Computed values

r²SCAN run on Cs2TeCl2Br4 in I4/mmm finished: calculated band gap = 2.33 eV
r²SCAN run on W3Fe in Fm-3m (remark: not the ground state) finished: density of states within about 0.2 eV of the Fermi level = 0.536 states/eV per atom, mean Fermi velocity = 3.270 10⁵ m/s, spin polarisation near the Fermi level = 21.07 %, largest spin moment on one atom = 2.552 μB
LDA run on VMoS3Se in P1 finished: density of states within about 0.4 eV of the Fermi level = 0.575 states/eV per atom
HISS run on InSbTe3 in Cmc21 finished: calculated smallest direct gap = 1.317 eV